DFT results

PET-OMat-S (machine-learned potential) run on Pb₄SSe₂Te (space group No. 160), (112̄0) slab, 4.3 Å film finished: surface formation energy = 0.17 J/m^2
HSE06 run on C₂Ca₂Ni (space group No. 164), (010) slab, 4.4 Å film finished: WF = 3.10 eV
HSE06 run on AgAl₂Ti (space group No. 99), neutral Al vacancy (V_Al) (next to 4 Ag and 8 Al), 32-atom cell finished: N(E) within ~0.4 eV of EF = 0.435 states/eV per atom
HISS run on MgPdRhSc, slab cut parallel to the (110) plane, about 11 Å thick, with Cd for the outermost Mg finished: computed energy gap = 0.00 eV
PET-OMat-S (machine-learned potential) run on Pb2TiNbO6 (space group P4/mmm), Hf substituting for Ti, 1 in 4 finished: substitution energy = -1.07 eV
PBEsol run on Pd₅Ti₄Zn (space group No. 123), Pd-site Ni (Ni_Pd) (site 3 of 3), 1 in 20 finished: substitution energy = 0.60 eV
r²SCAN run on Ca₂PtSi (space group No. 160), neutral Ca vacancy (V_Ca) (site 1 of 2), 28-atom cell finished: mean outward NN displacement Δr around the defect = -0.017 Å, largest host-atom relaxation distance = 0.088 Å
LDA run on Al₄Ir₂NiPt (space group No. 99), neutral antisite Ni on the Ir sublattice (Ni_Ir) (8-fold site), 32-atom cell, from the pure elements (remark: doubtful: it includes the strain energy of another functional's geometry) finished: energy of formation = 0.73 eV